Calculated properties

According to optB88-vdW on rev-vdW-DF2 geometries, an ordered monolayer of the carboxylic acid C13H23F3O2 (R-COOH → RCOO* + ½ H2, R = 12,12,12-trifluorododecyl) on pristine RuAl(110) (remark: this kind of calculation missed its lab check; r2SCAN+rVV10's magnetism here may be an artefact) has a grafting density σ with the lower energy per molecule (tested at 3.19 and 3.99) of 3.99 molecules/nm².